When tetragonal MoMnB2 (I-4m2, #119) (constrained to the WMoB2 lattice) is calculated with GGA-PBEsol, the magnetic moment per atom is 0.5 μ_B/atom.
We ran MS2 on Fe3Co2Ni7 (Pmm2) and found that its magnetic moment per atom is 1.4 μ_B/atom.